Crystal	System	Method	Remark	Result
gaseous Ir(allyl)2	name: bis(allyl)iridium	PBE0-D3(BJ)//ωB97X-D3(BJ)	not checked against measurements	VIE 7.37 eV; adiabatic ionization energy 6.69 eV; vertical electron affinity 1.03 eV; adiabatic electron affinity EA_ad 1.29 eV; anion vertical electron detachment energy (VEDE) 1.41 eV
a-InGaZnO (In:Ga:Zn = 1:3:6)	O atom (bonded to 2 Ga and 2 Zn at 1.89 to 2.11 Å), pristine, quenched model 1	r2SCAN	such values missed their lab check; a learned potential made the glass	¹⁷O C_Q -2.59 MHz; quadrupole asymmetry parameter η 0.34
wurtzite-structure ZnO	(0001) thin film, in-plane biaxial strain 0%, homogeneous ferroelectric switching along the path through the planar h-BN-like configuration	r2SCAN+rVV10	not checked against measurements	ferroelectric switching barrier 251.5 meV per formula unit
one Ir atom on free-standing pristine monolayer InSe	-	RPBE on r2SCAN+rVV10 geometries	not checked against measurements	through-sheet diffusion barrier from the deepest site 1.77 eV
orthorhombic (oIII, Pca2_1) Hf₀.₅Zr₀.₅O₂ with 6.25% of its oxygen sites left vacant without charge compensation	no applied stress, random alloy modelled by one Hf₁₆Zr₁₆O₆₀ SQS, single-domain, axis convention: 1 the longest axis, 3 parallel to P on the fluorite-referenced branch	HSE06	not checked against measurements	elastic stiffness coefficient c44 (Voigt notation) 93 GPa; elastic stiffness coefficient c55 (Voigt notation) 88 GPa; elastic stiffness coefficient c66 (Voigt notation) 130 GPa
gas-phase dissociative electron attachment e⁻ + Mg(NH2)(NEtMe) → Mg(NH2) + NEtMe⁻	-	B2GP-PLYP-D3(BJ)//ωB97X-D3(BJ)	not checked against measurements	0 K thermochemical threshold energy 2.38 eV
the second transition state in the aqueous cleavage of the Si-Si bond of SiH(SiH3)2-SiH3 (a cluster model of silicon) by OH⁻	3 further explicit waters, etchant at 1 mol/L, associative path; at this point: Si-Si breaks	B3LYP-D4/C-PCM	-	Si–Si(leaving group) distance 2.778 angstrom; imag. freq. (abs. value) 68 1/cm
bare W(110) slab	reaction MoCl5 → MoCl4* + Cl* at a full inhibitor layer of trimethoxy(propyl)silane (bound by Si(nPr)(OMe)3 → SiC5H13O2* + CH2O* + ½ H2; 2.0 per nm²), 10 Pa gas pressure, 1.48 nm² cell	transition-state theory on r2SCAN+rVV10	not checked against measurements; an unconfirmed saddle; the reference layer relaxed to a lower form; with estimated vibrations	Arrhenius activation energy referenced to the adsorbed state at 400 °C 0.78 eV; lg(A/s⁻¹) for the forward reaction of the adsorbed reactant, T = 400 °C 13.2; base-10 logarithm of the unimolecular rate constant from the adsorbed state in s⁻¹ at 400 °C 7.4; log10(k_rev/s⁻¹) at 400 °C 9.5; log10(r_fwd / s⁻¹) per site at 400 °C, reverse reaction neglected 4.1